Computed values

NiSbS (space group P2₁3), (001) surface, d_slab = 8.8 Å
functional: DFT-r2SCAN
average DOS within approximately ±0.2 eV of the Fermi level: 0.430 states/eV per atom

fcc Sn
functional: DFT-PBE
average DOS within approximately ±0.2 eV of the Fermi level: 0.548 states/eV per atom
average electron speed at the Fermi level: 14.48 10⁵ m/s

ordered Hf₀.₅Zr₀.₅C (space group P4/mmm), (110) surface, d_slab = 7.0 Å
functional: DFT-PBEsol
average DOS within approximately ±0.2 eV of the Fermi level: 0.198 states/eV per atom

NiSi, slab cut parallel to the (001) plane, approx. thickness 9 Å, Fe instead of the outermost Ni
functional: DFT-r2SCAN
average DOS within approximately ±0.2 eV of the Fermi level: 0.383 states/eV per atom
spin polarization near E_F: -6.59 %
largest single-site spin moment (m_max): 1.583 Bohr magnetons